Within optB86b-vdW, trigonal InMgTiCl₆ (P312, No. 149) (on the lattice of InCdTiCl6) is found to have a net spin moment of 0.1 μB/atom. Within HSE06+D3, rhombohedral LaFCl₂ (R3m, No. 160) (+1.5% uniaxial strain along [1-100], other dimensions held) (remark: doubtful: two programs disagree under rev-vdW-DF2) is found to have a computed band gap of 6.0 eV. CoPtCu5 (Cm) (+2% biaxial strain in the (001) plane) was studied in PET-OMat-S (machine-learned potential), where its E_strained − E_unstrained equals 7.195 meV/atom and its mean in-plane stress (negative in compression) equals 4.612 GPa. tetragonal Sr₂CrTaO₆ (I4/m, No. 87) was studied in LAK (remark: not the ground state), where its maximum local spin moment equals 2.787 Bohr magnetons. Within rev-vdW-DF2, trigonal HgB₂C₈N₈ (P-3m1, No. 164) (on the lattice of ZnB2C8N8) is found to have a computed band gap of 4.3 eV. Mo7Co6 (R-3m) was studied in DFT-r2SCAN, where its D_calc equals 10.15 g/cm^3, its avg. NN distance r_NN equals 2.461 Å, its a-axis length equals 4.763 Å, its length of lattice vector c equals 25.60 Å and its average distance from the Mo site to the atoms in its nearest-neighbour shell equals 2.746 Å. Within mBEEF, Al7AsSb6 (I-4m2) is found to have an orientationally averaged effective hole mass (harmonic average) of 0.231 mₑ. cubic NaSrHgBi (F-43m, No. 216) (-1.5% biaxial strain in the (001) plane) was studied in DFT-r2SCAN, where its electron effective mass equals 0.20 mₑ.